Calculated properties

Task: estimate the LDA+U result for a (0 1 0) slab of F4MnZn (P21/c, No. 14) (4.8 Å thick) (remark: not the ground state).
Answer: magnetization M 0.83 Bohr magnetons per atom

Q: What does PET-OMat-S (machine-learned potential) give for a neutral Ni-on-Al antisite (8-fold site) in Ru2NiCuAl2 (P4mm) (24-atom cell, from the pure elements)?
A: The formation enthalpy is 1.65 eV.